| formula | case | method | ¹³C hyperfine tensor eigenvalue with the smallest absolute value [MHz] | ¹³C hyperfine tensor eigenvalue with the second-largest absolute value [MHz] | largest-magnitude principal component of the carbon-13 HFC tensor [MHz] | core-polarization correction to the ¹³C Fermi-contact hyperfine coupling [MHz] |
|---|---|---|---|---|---|---|
| 3C-silicon carbide | defect pair of an Al-for-Si substitution and a missing C atom, 3C polytype, charge 0, spin 1/2, about Cs symmetry, nucleus: C with 4 Si at 1.88 to 1.90 Å, 1.9 Å from the atom with the most spin | HSE06 hybrid DFT | 10.3 | 10.5 | 17.4 | -1.56 |
| cubic diamond (carbon) | defect pair of a B substitutional and a N substitutional, charge -1, spin 1/2, about Cs symmetry, nucleus: C with 4 C at 1.48 to 1.55 Å, 1.48 Å from the atom with the most spin, mean of 2 alike | HSE06 hybrid DFT | -22.0 | -24.1 | -25.0 | 3.20 |